Computed values

Compound; Symmetry; System; Theory; Remark; Result; measured
Ga₆TeSe₅; Cm; free-standing 2D crystal, 1L; r²SCAN+D3(BJ); doubtful; electron affinity 3.52 eV; -
ordered Cd₀.₂₅Zn₀.₇₅S (010); Amm2; 4.7 Å thin film; LDA; doubtful: it includes the strain energy of another functional's geometry; surface energy 1.67 J/m²; -
Ag₃In (101̄0); P3̄m1; 7.8 Å thin film; r2SCAN; -; surface energy 0.54 J/m²; -
ZnIn2Se4; I-4; neutral In-on-Zn antisite, 35-atom cell; PBE; -; "theoretical widest gap near the Fermi level 0.917 eV; theoretical gap between filled and empty levels 0.000 eV"; undoped ZnIn2Se4 (defect chalcopyrite, I-4): band gap 1.82 eV (photoelectric)
Pt₂CoNi₅; Immm; -; PBEsol; -; "density of states within about 0.4 eV of the Fermi level 1.392 states/eV per atom; spin polarisation near the Fermi level -59.91 %; largest spin moment on one atom 1.914 μB; energy of mixing from PtNi3 and PtCo3 in the Cmmm structure 5.215 meV/atom"; -
In4Se3S; C2/m; sheet, 1 layer; PBE+D3(BJ); -; cleavage energy 0.30 J/m²; -
Ni₂CuZn; Fm3̄m; neutral Ni-on-Cu antisite defect, 32 atoms/cell; PBEsol; -; "mean outward shift of the defect site's first shell of neighbours -0.011 Å; largest shift of a host atom 0.011 Å"; -
CoNiGe₂ (010); Pmn2₁; 21.3 Å thin film; LDA; -; density of states within about 0.2 eV of the Fermi level 0.630 states/eV per atom; -
TiTaSi₄ (010); Amm2; 7.1 Å thin film; r²SCAN+SOC; -; density of states within about 0.2 eV of the Fermi level 0.405 states/eV per atom; -
Cd5SSe4; Imm2; -; PBE; -; theoretical smallest direct gap 0.552 eV; -
ordered HgSe₀.₅Te₀.₅ (112̄0); R3m; 4.6 Å thin film; PBE; -; electron affinity 4.07 eV; -
rock salt titanium nitride (001); Fm3̄m; 6.3 Å thin film; BLYP; -; density of states within about 0.2 eV of the Fermi level 0.399 states/eV per atom; -
InAlS₃; R3c; neutral H interstitial, 30-atom supercell, elemental reference states; PET-OMAD-S+D3(BJ) (machine-learned potential); -; formation energy 0.70 eV; -
alpha-quartz beryllium fluoride (0001); P3₁21; 7.0 Å thin film; r2SCAN; -; surface energy 0.95 J/m²; -
zinc silicon nitride (ZnSiN₂); R3m; (112̄0) facet, 9.2 Å thin film; PBE; -; ionization energy 5.41 eV; -
Ag2In5; C2/m; (001) surface, 7.1 Å film; r2SCAN; doubtful; density of states within about 0.2 eV of the Fermi level 0.354 states/eV per atom; -